Relaxed structures from a DFT study of the reaction HCOOH* → COOH* + H* on Ru(0001) precovered with 1.3 chd per nm²

They can include metastable forms and reference structures, such as a clean host or a free molecule. Learned potentials proposed many of the starting structures, and made any amorphous part.

A slab (C12H16Ru100), relaxed in rev-vdW-DF2 with the first 50 atoms held:
128
Lattice="13.5531 0 0 -6.7765 11.7373 0 0 0 22.5" pbc="T T F"
Ru 0 1.565 6
Ru 2.711 1.565 6
Ru 5.421 1.565 6
Ru 8.132 1.565 6
Ru 10.842 1.565 6
Ru -1.355 3.912 6
Ru 1.355 3.912 6
Ru 4.066 3.912 6
Ru 6.777 3.912 6
Ru 9.487 3.912 6
Ru -2.711 6.26 6
Ru 0 6.26 6
Ru 2.711 6.26 6
Ru 5.421 6.26 6
Ru 8.132 6.26 6
Ru -4.066 8.607 6
Ru -1.355 8.607 6
Ru 1.355 8.607 6
Ru 4.066 8.607 6
Ru 6.776 8.607 6
Ru -5.421 10.955 6
Ru -2.711 10.955 6
Ru 0 10.955 6
Ru 2.711 10.955 6
Ru 5.421 10.955 6
Ru 1.355 0.782 8.138
Ru 4.066 0.782 8.138
Ru 6.777 0.782 8.138
Ru 9.487 0.782 8.138
Ru 12.198 0.782 8.138
Ru 0 3.13 8.138
Ru 2.711 3.13 8.138
Ru 5.421 3.13 8.138
Ru 8.132 3.13 8.138
Ru 10.843 3.13 8.138
Ru -1.355 5.477 8.138
Ru 1.355 5.477 8.138
Ru 4.066 5.477 8.138
Ru 6.777 5.477 8.138
Ru 9.487 5.477 8.138
Ru -2.711 7.825 8.138
Ru 0 7.825 8.138
Ru 2.711 7.825 8.138
Ru 5.421 7.825 8.138
Ru 8.132 7.825 8.138
Ru -4.066 10.172 8.138
Ru -1.355 10.172 8.138
Ru 1.355 10.172 8.138
Ru 4.066 10.172 8.138
Ru 6.777 10.172 8.138
Ru 5.416 1.565 10.249
Ru 0.001 1.567 10.274
Ru 2.71 1.567 10.278
Ru 8.135 1.557 10.262
Ru 10.844 1.569 10.27
Ru -1.353 3.917 10.272
Ru 1.358 3.917 10.28
Ru 4.056 3.915 10.279
Ru 6.793 3.908 10.278
Ru 9.482 3.91 10.274
Ru -2.71 6.262 10.276
Ru 0.005 6.267 10.26
Ru 2.719 6.267 10.263
Ru 5.421 6.257 10.26
Ru 8.129 6.264 10.259
Ru -4.067 8.607 10.278
Ru -1.362 8.608 10.276
Ru 1.357 8.611 10.281
Ru 4.068 8.6 10.283
Ru 6.769 8.608 10.282
Ru -5.428 10.953 10.28
Ru -2.711 10.96 10.266
Ru -0.004 10.965 10.287
Ru 2.704 10.965 10.275
Ru 5.428 10.956 10.278
Ru 1.356 0.786 12.342
Ru 4.039 0.768 12.324
Ru 9.533 0.805 12.348
Ru 12.218 0.81 12.331
Ru 0.009 3.131 12.34
Ru 2.686 3.14 12.334
Ru 5.395 3.137 12.324
Ru 10.898 3.162 12.321
Ru -1.345 5.483 12.336
Ru 1.337 5.466 12.326
Ru 4.073 5.468 12.346
Ru 6.823 5.481 12.313
Ru 9.505 5.502 12.331
Ru -2.713 7.825 12.344
Ru -0.04 7.822 12.329
Ru 8.155 7.823 12.335
Ru -1.372 10.145 12.33
Ru -4.067 10.17 12.337
Ru 1.312 10.152 12.318
Ru 4.083 10.212 12.336
Ru 6.806 10.194 12.34
Ru 8.179 3.147 12.439
Ru 5.453 7.811 12.424
Ru 6.739 0.758 12.459
Ru 2.682 7.885 12.463
H 5.131 3.253 14.207
H 4.088 10.52 14.209
C 8.519 1.825 14.348
C 4.315 6.852 14.367
C 7.469 0.819 14.508
H 9.567 1.485 14.505
H 4.478 5.757 14.501
C 2.953 7.325 14.54
C 6.1 1.225 14.568
C 8.226 3.215 14.612
C 5.433 7.738 14.598
C 2.704 8.735 14.56
H 5.389 0.47 14.918
H 9.079 3.834 14.911
H 2.19 6.613 14.865
H 6.369 7.249 14.891
H 1.705 9.033 14.894
H 0.983 11.563 14.864
C 5.761 2.651 14.959
C 3.825 9.68 14.953
H 6.709 4.567 15.341
H 5.96 9.702 15.332
C 6.96 3.494 15.393
C 5.119 8.991 15.388
H 5.008 2.615 15.768
H 3.456 10.332 15.768
H 7.168 3.273 16.461
H 5.014 8.702 16.454
